{"formula": "Si(111) surface capped with one H per outermost atom and then modified by adding HCl at an areal density of 5.2 nm⁻²", "case": "recoil ejection of Cl from the surface, single recoil event of 6.204 eV, outermost Cl knocked outward at 0° to the surface normal, 1 Cl-Si bond to the substrate, 1.15 nm² supercell at 0 K", "xc": "r2SCAN molecular dynamics", "ΔE_pot at 9.27 fs [eV]": 0.92, "ΔE_pot at 20.02 fs [eV]": 2.15, "ΔE_pot at 32.65 fs [eV]": 3.16, "ΔE_pot at 45.85 fs [eV]": 3.90, "ΔE_pot at 63.45 fs [eV]": 4.34, "ΔE_pot at 83.25 fs [eV]": 4.40}